Computed values

Q: What does PBEsol on HSE06 geometries give for B on Si's site next to a vacancy of Si in diamond cubic Si (Fd-3m) (charge 0, spin 1/2, about Cs symmetry, nucleus: Si with 4 Si at 2.36 Å, 3.81 Å from the atom with the most spin)?
A: The net spin on the atom (in its Voronoi cell) is 0.032 electrons.

Q: What does HSE06 on r²SCAN geometries give for an O atom (bonded to 1 In and 2 Zn at 1.89 to 2.11 Å) in amorphous InGaZnO4 (quenched sample no. 4, free of defects) (remark: such values missed their lab check; a learned potential made the glass)?
A: The quadrupole coupling C_Q of ¹⁷O is 5.05 MHz.

Q: What does r²SCAN-D4//ωB97X-D3(BJ) give for the gas-phase dissociative electron attachment e⁻ + AlCl2(NSi2H6) → AlCl2 + NSi2H6⁻ (remark: not checked against measurements)?
A: The thermochemical threshold energy at 0 K is 1.62 eV.

Task: estimate the PBE0-D3(BJ)//ωB97X-D3(BJ) result for electron-impact ion-pair formation from gas-phase GeH2(OH)2 giving GeH(OH)2⁺ and H⁻ (remark: not checked against measurements).
Answer: thermochemical threshold energy at 0 K 10.26 eV

Q: What does a collision-limit estimate on ωB97M(2)//PBE0-D3(BJ) give for the gas-phase reaction In(hmds)3 → In(hmds)2 + hmds (hmds: bis(trimethylsilyl)amido) (remark: not checked against measurements)?
A: The log10 of an upper bound on the high-pressure rate constant in s⁻¹ (200 °C) is -15.0, the log10 of an upper bound on the high-pressure rate constant in s⁻¹ (300 °C) is -8.3 and the log10 of an upper bound on the high-pressure rate constant in s⁻¹ (400 °C) is -3.5.

Q: What does transition-state theory on optB88-vdW//r²SCAN+rVV10 give for RuO4 adsorbed on amorphous Ta2O5 surface with an OH density of 4.7 nm⁻² (cell footprint 1.27 nm², gas pressure set to 10 Pa) (remark: not checked against measurements; one patch of a glass that a learned potential made; the slab has a lower form)?
A: The log10 of the equilibrium fractional coverage by the intact molecule, ignoring reactions (250 °C) is -5.4.

Task: estimate the HSE06-D3(BJ)//r²SCAN+rVV10 result for the reaction C5H13O2Si* + H* → C3H8 + C2H6O2Si* at a full inhibitor layer of trimethoxy(propyl)silane (bound by Si(nPr)(OMe)3 + H* → SiC5H13O2* + CH4O; 2.8 per nm²) on amorphous SiO2 with 4.1 OH per nm² (1.45 nm² cell) (remark: r2SCAN+rVV10 missed its lab check on layers' densities and losses; a higher saddle may lie on the way; one patch of a glass that a learned potential made; the slab has a lower form).
Answer: activation barrier 2.67 eV

Task: estimate the binary-encounter-Bethe (BEB) theory on Hartree-Fock orbitals with an ωB97M-V threshold result for gaseous IrCl2Br2 (name: dibromodichloroiridium) (remark: not checked against measurements; its ionization threshold is unsure; Hartree-Fock's electronic state may differ from DFT's; a ground state's spin is unsure).
Answer: peak total electron-impact ionization cross section 17.7 Å² and electron energy at the peak of the ionization cross section 71 eV

Q: What does r²SCAN+rVV10//rev-vdW-DF2 give for *CH3N(CH2)CH3 → *CH3N(CH)CH3 + *H on Al3Ti(110) (Al-terminated) (remark: not checked against measurements)?
A: The reaction energy (each species adsorbed separately) is 0.66 eV.

Task: estimate the DD-PBE0 on HSE06 geometries result for Ga on the N site in wurtzite GaN (charge -1, spin 1/2, about Cs symmetry, nucleus: N with 4 Ga at 1.91 to 1.98 Å, 3.27 Å from the atom with the most spin).
Answer: isotropic ¹⁴N hyperfine coupling a 9.27 MHz, axial ¹⁴N hyperfine coupling b (A∥ = a + 2b) 1.51 MHz, quadrupole coupling eQVzz/h of ¹⁴N -0.78 MHz and net spin on the atom (in its Voronoi cell) 0.033 electrons

Q: What does ωB97M-V//r²SCAN+rVV10 give for adsorbed ZrCl4 on a hydroxylated wurtzite ZnO(10-10) slab with 3.0 terminal OH, 3.0 bridging OH and 3.0 H2O per square nanometre (coverage 0.75 × 10¹⁴ cm⁻², molecular state) (remark: not checked against measurements; a bond of the surface opens)?
A: The adsorption energy (negative if bound) is -2.54 eV.

Task: estimate the LAK on r²SCAN geometries result for an O atom (bonded to 3 In; to 4 In without the defect; 3.93 Å from the defect) at an O vacancy (charge +2; the missing O was bonded to 2 In and 1 Ga; nearest metals In at 2.0 Å, In at 2.2 Å, Ga at 2.3 Å, In at 3.6 Å and Zn at 3.8 Å) in amorphous InGaZnO_x (In/Ga/Zn molar ratio 10/1/1) (remark: such values missed their lab check; a learned potential made the glass; includes a lasting rearrangement of the glass).
Answer: quadrupole coupling C_Q of ¹⁷O 3.37 MHz

Q: What does transition-state theory on r²SCAN+rVV10 give for RuO4 adsorbed on a full inhibitor layer of trimethoxy(propyl)silane (bound by Si(nPr)(OMe)3 → SiC6H15O3* + ½ H2; 1.9 per nm²) on clean ruthenium (0001) surface (cell footprint 1.57 nm², gas pressure set to 10 Pa) (remark: not checked against measurements; with estimated vibrations)?
A: The log10 of the equilibrium fractional coverage by the intact molecule, ignoring reactions (250 °C) is 0.0.

Q: What does TASK give for a Si vacancy with added 2 H near the interface of Si3N4 on Si(001) (3.8 Å into the Si from interface 1) (remark: one site in one model; the same calculation in HSE06 missed its lab check)?
A: The transition level above valence band of Si (+1/0) is 0.05 eV and the transition level above valence band of Si (0/-1) is 0.73 eV.

Task: estimate the ωB97M-V without VV10//ωB97X-D3(BJ) result for gaseous Ge(CF3) (name: (trifluoromethyl)germanium).
Answer: dipole moment 2.49 D

Task: estimate the r²SCAN with semicore states result for an O atom (bonded to 1 Ga and 2 Zn at 1.78 to 1.91 Å) in amorphous ternary oxide containing gallium and zinc in a mole ratio of 1 to 5 (quenched sample no. 1, free of defects) (remark: such values missed their lab check; a learned potential made the glass).
Answer: quadrupole coupling C_Q of ¹⁷O 4.42 MHz